GaSr5 in P4/mmm, No. 123 (using the Ca5Ga cell parameters) was studied in DFT (PBEsol) (remark: doubtful), where its phonon-induced electrical resistivity in the c direction at 300 K equals 293.4 μΩ-cm.
PtLaBN in P4/nmm, No. 129 was studied in DFT (r2SCAN), where its phonon-induced electrical resistivity in the c direction at 300 K equals 31.00 μΩ-cm.
Within DFT (PBEsol), Zr2Ta3CN4 in P3m1, No. 156 (using the Ta3Nb2CN4 cell parameters) (remark: doubtful) is found to have a phonon-induced electrical resistivity in the c direction at 300 K of 203.2 μΩ-cm.
AlAuTa2 in P4/mmm, No. 123 was studied in DFT (r2SCAN), where its phonon-induced electrical resistivity in the c direction at 300 K equals 66.30 μΩ-cm, its electron-phonon coupling parameter equals 0.343 and its mean free path le of conduction electrons at 300 K equals 7.574 nm.
Within DFT (PBEsol), Sc4AlGaN2 in P-6m2 (on the lattice of Sc4InGaN2) (remark: doubtful) is found to have a phonon-induced electrical resistivity in the c direction at 300 K of 189.0 μΩ-cm.
CuPdCa2P2 in P-6m2, No. 187 was studied in DFT (r2SCAN) (remark: doubtful: the k-mesh, or the interpolation on it, may be too coarse), where its phonon-induced electrical resistivity in the c direction at 300 K equals 5298 μΩ-cm.